At the TM level, monoclinic KNa₂H₃Cl₆ (C2/m, no. 12) (remark: doubtful: it includes the strain energy of another functional's geometry) shows an E_mix (ref. KHCl₂ and NaHCl₂, both R3̄m) of 4.102 meV per atom.